When an In atom (bonded to 6 O at 2.08 to 2.27 Å) in a-In–Ga–Zn–O with cation ratio In:Ga:Zn = 4:1:1 (defect-free, melt-quenched sample 3) is calculated with HSE06 on r2SCAN geometries (remark: such values missed their lab check, which had only other elements; a learned potential made the glass), the ¹¹⁵In C_Q is 95 MHz.

We ran LAK on r2SCAN geometries on an In atom (neighbours O at 2.01, 2.02, 2.10 and 2.24 Å; nearest metal Zn at 3.09 Å; 2.17 Å from the defect) at an O vacancy (charge +2; the missing O was bonded to 2 In and 1 Ga; nearest metals In at 2.2 Å, Ga at 2.3 Å, In at 2.4 Å, In at 3.3 Å and Ga at 3.6 Å) in a-InGaZnO4 (low density, 5.53 g/cc) (remark: such values missed their lab check, which had only other elements; a learned potential made the glass) and found that its ¹¹⁵In C_Q is 390 MHz and its asymmetry parameter η of the electric field gradient tensor is 0.70.